Calculated properties

At the transition-state theory on r²SCAN+rVV10 (no better than guessing on published processes) level, the initial uptake of HfI4 with no inhibitor on pair of bare Cu(111) and, as its reference, amorphous SiO₂ with 4.1 OH/nm² (10 Pa precursor partial pressure) (remark: this method missed its lab check on sticking probabilities; first steps on ideal surfaces, not a film's selectivity; one patch of a glass that a learned potential made; the reference surface relaxed to a lower form; the slab has a lower form; this approach missed its lab check on selectivity; uptake on Cu(111) may be too high) shows a log10 of the uptake rate on Cu(111) over that on SiO2 (150 °C) of 0.0, a log10 of the uptake rate on Cu(111) over that on SiO2 (250 °C) of 0.0 and a log10 of the uptake rate on Cu(111) over that on SiO2 (350 °C) of 0.0.